Computed values

r2SCAN+rVV10 predicts that a free-standing (011) slab of monoclinic (P21/c) HfO2 with 8 cation layers (with 3 adsorbed HF per face in a 37 Å² surface unit cell) (remark: not checked against measurements) has a surface relaxation of the metal-layer spacing d_1,2 compared with the bulk crystal (first layer outermost, mean of both surfaces) of 4.2 %, a surface relaxation of the metal-layer spacing d_2,3 compared with the bulk crystal (first layer outermost, mean of both surfaces) of -1.5 %, a surface relaxation of the metal-layer spacing d_3,4 compared with the bulk crystal (first layer outermost, mean of both surfaces) of 2.6 % and a surface relaxation of the metal-layer spacing d_4,5 compared with the bulk crystal (first layer outermost, mean of both surfaces) of -0.8 %.

r2SCAN+rVV10 gives a substrate-free ZrO2 film with a thickness of 6 cation layers, cut parallel to the (001) plane of the polar Pca21 crystal (c as the polar axis, biaxial strain of +1.5%, OH⁻/H⁺ adsorbed on the positive/negative polar surfaces, 1 each per 27 Å²) (remark: not checked against measurements) a bulk-referenced out-of-plane strain between cation planes 1 and 2 (labeled from the face with positive bound polarization charge) of -4.6 %, a bulk-referenced out-of-plane strain between cation planes 2 and 3 (labeled from the face with positive bound polarization charge) of -1.0 %, a bulk-referenced out-of-plane strain between cation planes 3 and 4 (labeled from the face with positive bound polarization charge) of -0.8 %, a bulk-referenced out-of-plane strain between cation planes 4 and 5 (labeled from the face with positive bound polarization charge) of 0.7 % and a bulk-referenced out-of-plane strain between cation planes 5 and 6 (labeled from the face with positive bound polarization charge) of -1.7 %.

r2SCAN+rVV10 gives a free-standing (101) film of 8 cation layers cut from polar orthorhombic (Pca21) Hf0.5Zr0.5O2 (polar axis c, Hf and Zr in alternate planes, at -3% biaxial strain, bare, faces named by its polarization as cut) (remark: this method missed its lab check; the film left that phase as it relaxed, and what it became depends on the search) a bulk-referenced out-of-plane strain between cation planes 1 and 2 (labeled from the face with positive bound polarization charge) of -7.4 %, a bulk-referenced out-of-plane strain between cation planes 2 and 3 (labeled from the face with positive bound polarization charge) of 7.8 %, a bulk-referenced out-of-plane strain between cation planes 3 and 4 (labeled from the face with positive bound polarization charge) of 8.0 %, a bulk-referenced out-of-plane strain between cation planes 4 and 5 (labeled from the face with positive bound polarization charge) of 5.1 %, a bulk-referenced out-of-plane strain between cation planes 5 and 6 (labeled from the face with positive bound polarization charge) of 9.0 % and a bulk-referenced out-of-plane strain between cation planes 6 and 7 (labeled from the face with positive bound polarization charge) of 7.3 %.